At the DFT-r2SCAN level, the (101) surface of Y3Pd2 (space group P4/mbm) shows a surface formation energy of 1.20 J/m2.
At the DFT-r2SCAN level, orthorhombic Na2W2O7 (011) (space group Cmce, no. 64) shows a surface formation energy of 0.50 J/m2.
At the DFT-r2SCAN level, orthorhombic CaZr2O4 (023) (space group Cmcm, no. 63) shows a surface formation energy of 0.88 J/m2.
According to DFT-r2SCAN, orthorhombic ScWC2 (101) (space group Pnma, no. 62) has a surface formation energy of 2.16 J/m2.
According to DFT-r2SCAN, rhombohedral CsRb2Cu3(AsO4)2 (0001) (space group R-3m, no. 166) has a surface formation energy of 0.34 J/m2.
According to r2SCAN+rVV10, rhombohedral Sr2Sc2O5 (0001) (space group R-3m, no. 166) has a surface formation energy of 0.37 J/m2.
According to DFT-r2SCAN, hexagonal BaNi2P4 (11-22) (space group P6222, no. 180) (ISPIN = 1) has a surface formation energy of 0.67 J/m2.
According to DFT-r2SCAN, monoclinic Sr3MgTa2O9 (211) (space group P21/c, no. 14) has a surface formation energy of 1.32 J/m2.
According to r2SCAN+rVV10, tetragonal NaCu2AsS4 (101) (space group I-42m, no. 121) has a surface formation energy of 0.37 J/m2.
At the r2SCAN+rVV10 level, the (0001) surface of LiSbTe2 (space group P-3m1) shows a surface formation energy of 0.41 J/m2.
According to DFT-r2SCAN, MoPt2-type VPt2 (101) has a surface formation energy of 2.06 J/m2.
According to DFT-r2SCAN, rhombohedral Ag8Ru8O27 (0001) (space group R3m, no. 160) has a surface formation energy of 0.91 J/m2.
At the DFT-r2SCAN level, orthorhombic Ba2SrBi6Ta6O27 (010) (space group Immm, no. 71) shows a surface formation energy of 1.01 J/m2.
According to DFT-r2SCAN, the (100) surface of AcSn3 (space group I4/mmm) has a surface formation energy of 0.48 J/m2.
According to DFT-r2SCAN, monoclinic CdZrSn5O13 (100) (space group C2/m, no. 12) has a surface formation energy of 1.31 J/m2.
At the r2SCAN+rVV10 level, the (111) surface of AcSi2 (space group P42/mmc) shows a surface formation energy of 0.93 J/m2.